r2SCAN+rVV10 shifted to the HSE06 gap predicts that triclinic C8H23AgN2O5 [P-1, No. 2] has a static refractive index n(0) of 1.59, an ion-clamped dielectric constant of 2.53, a n at 589 nm of 1.61, a long-wavelength birefringence of 0.046, a refractive-index anisotropy at 589 nm of 0.049 and an Abbe number V_d of 56.